First-principles data

1. amorphous InGaZnO_x (In/Ga/Zn molar ratio 1/4/1), O atom (neighbours Ga at 1.87 Å (which has 4 O), Ga at 1.92 Å (4 O), Ga at 2.12 Å (5 O); 3.95 Å from the defect) at an O vacancy (charge +2; the missing O was bonded to 1 In and 2 Ga; nearest metals Ga at 2.4 Å, In at 2.5 Å, Ga at 2.9 Å, Ga at 2.9 Å and Ga at 3.3 Å): r²SCAN with a full core hole (remark: such values missed their lab check; a learned potential made the glass) O K-edge XAS onset shift vs. the same atom in the defect-free structure -0.69 eV, O K-edge XANES centroid shift (same atom, with defect minus without) -0.26 eV
2. amorphous InGaZnO_x (In/Ga/Zn molar ratio 3/2/1), O atom (of a hydroxyl; neighbours Ga at 1.90 Å (which has 4 O), In at 2.21 Å (6 O); H at 0.976 Å; 0.98 Å from the defect) at interstitial H (charge +1; as a hydroxyl; nearest metals Ga at 2.4 Å, Ga at 2.7 Å, In at 2.8 Å, Ga at 3.1 Å and Ga at 3.4 Å): LAK with a full core hole on r²SCAN geometries (remark: such values missed their lab check; a learned potential made the glass) O K-edge XAS onset shift vs. the same atom in the defect-free structure 1.82 eV, O K-edge XANES centroid shift (same atom, with defect minus without) 0.49 eV